formula & space group & case & method & remark & result \\
\hline
RuOs$_{2}$O$_{6}$ (ruthenium osmium oxide) & Pbcn & - & PBEsol+DMFT at 600 K, paramagnetic & - & mass renormalisation factor within DMFT 1.09; DMFT Sommerfeld coefficient per mole of formula units 9.8 mJ/(mol K²); largest equal-time local moment ⟨m_z²⟩^(1/2) from dynamical mean-field theory (DMFT) 1.36 μ_B; largest long-time local moment (z component, paramagnetic DMFT) 0.19 μ_B; PM-state E$_{gap}$ (DMFT) 0.0 eV \\
BaMoO3 & P63/mmc & - & PBEsol+DMFT at 600 K, paramagnetic & - & mass renormalisation factor within DMFT 2.20; DMFT Sommerfeld coefficient per mole of formula units 18.8 mJ/(mol K²); largest equal-time local moment ⟨m_z²⟩^(1/2) from dynamical mean-field theory (DMFT) 1.86 μ_B; largest long-time local moment (z component, paramagnetic DMFT) 0.97 μ_B; PM-state E$_{gap}$ (DMFT) 0.0 eV \\
As4 Co3 Ga4 Mn1 O12 Sr8 & P$\bar{4}$2m & double counting: following, bands: r2scan, kelvin: 600 & r2SCAN+DMFT at 600 K, paramagnetic & with its metals' d counts shifted unequally & mass renormalisation factor within DMFT 1.37; DMFT Sommerfeld coefficient per mole of formula units 22.0 mJ/(mol K²) \\
La$_{2}$Co$_{4}$Cu$_{5}$Ag intermetallic & Cmmm & - & PBEsol+DMFT at 600 K with a fixed double counting, paramagnetic & - & mass renormalisation factor within DMFT 2.45; DMFT Sommerfeld coefficient per mole of formula units 121.5 mJ/(mol K²); largest long-time local moment (z component, paramagnetic DMFT) 0.91 μ_B \\